{"compound": "wurtzite CdO(10-10) surface", "system": "slab thickness = 6.2 Å", "method": "GGA-PBE", "calculated lowest direct bandgap [eV]": 0.728, "experiment": "CdO (Fm-3m): smallest direct gap = 2.22 eV (polycrystal, optical, degenerate n-type, annealed at 800 C, Burstein-shifted, photocurrent spectroscopy)"}
{"compound": "PbSnBr4", "space_group": "C2/m", "method": "DFT-LDA", "remark": "doubtful", "harmonic average of the effective mass of holes over crystal directions [m₀]": 2.023}
{"compound": "B2 CoAl", "space_group": "Pm-3m", "system": "(110) surface, 9.9 Å film", "method": "r2SCAN meta-GGA", "electronic density of states near the Fermi level (within about 0.2 eV) [states/eV per atom]": 0.502}
{"compound": "NiCoSi4", "space_group": "R-3m", "system": "(11-20) surface, 7.6 Å film", "method": "MACE-MPA-0 (machine-learned potential)", "surface formation energy [J m⁻²]": 1.38}
{"compound": "InBNSb", "space_group": "P3m1", "method": "GGA-PBEsol", "electronic density of states near the Fermi level (within about 0.2 eV) [states/eV per atom]": 0.132, "Hill shear modulus [GPa]": 45.19, "VRH Young's modulus [GPa]": 117.2, "elastic constant C11 [GPa]": 171.3, "elastic constant C12 [GPa]": 71.29, "elastic constant C13 [GPa]": 38.37}
{"compound": "HfSiC2", "space_group": "R3m", "system": "(0001) biaxial strain ε∥ = +2.25%, ordered-cell indexing", "method": "GGA-PBE", "lattice parameter a [Å]": 3.384, "cell length c [Å]": 16.59}
{"compound": "ordered MoTe1.5S0.5", "space_group": "Cm", "system": "nanosheet, 1-layer", "method": "GLLB-SC", "calculated lowest direct bandgap [eV]": 1.663}
{"compound": "ordered GaP0.5As0.5(11-20) surface", "space_group": "P3m1", "system": "slab thickness = 4.0 Å", "method": "GGA-PBEsol", "calculated band gap Eg [eV]": 1.84, "experiment": "bulk GaP0.5As0.5 (alloy, F-43m): band gap = 2.05 eV"}
{"compound": "L21 Co2FeAl(110) surface", "system": "slab thickness = 8.0 Å", "method": "WC", "electronic density of states near the Fermi level (within about 0.2 eV) [states/eV per atom]": 0.709, "degree of spin polarisation around EF [%]": -28.65, "maximum spin magnetic moment on a single atom [Bohr magnetons]": 2.768}
{"compound": "ordered Hf0.5Zr0.5H2", "space_group": "C2/m", "method": "r2SCAN meta-GGA", "electronic density of states near the Fermi level (within about 0.4 eV) [states/eV per atom]": 0.198}
{"compound": "ordered Hf0.5Ti0.5N(110) surface", "space_group": "P4/mmm", "system": "slab thickness = 4.3 Å", "method": "r2SCAN meta-GGA", "remark": "doubtful: it includes the strain energy of another functional's geometry", "surface formation energy [J m⁻²]": 1.49}
{"compound": "Cu3Au-type VPt3(111) surface", "system": "slab thickness = 9.0 Å", "method": "DFT-LDA", "work function φ [eV]": 5.60}
{"compound": "MoB", "space_group": "I41/amd", "method": "GGA-PBE", "lattice parameter a [Å]": 3.127, "cell length c [Å]": 17.02, "D_calc [g/cm^3]": 8.521, "mean nearest-neighbour (NN) spacing [Å]": 2.097, "shortest interatomic contact [Å]": 1.871, "experiment": "a = 3.105 Å (MoB type, tetragonal), density = 8.77 g/cm³ (α, tetragonal)"}
{"compound": "MgZnO2", "space_group": "R-3m", "system": "under -1.6% of biaxial strain in the (0001) plane ({111} on the underlying cubic axes)", "method": "HSEsol", "calculated widest DOS gap near the Fermi level EF [eV]": 4.181, "calculated energy gap between occupied and unoccupied states [eV]": 4.181, "experiment": "Mg0.5Zn0.5O (alloy): band gap = 4.5 eV (film)"}
{"compound": "ordered Ta0.5Nb0.5SSe", "space_group": "Cm", "system": "nanosheet, 1-layer", "method": "rev-vdW-DF2", "electronic density of states near the Fermi level (within about 0.2 eV) [states/eV per atom]": 0.709}
{"compound": "ScFeCl6", "space_group": "R3", "system": "nanosheet, 2L", "method": "LAK", "magnetic moment per atom [μB per atom]": 0.62}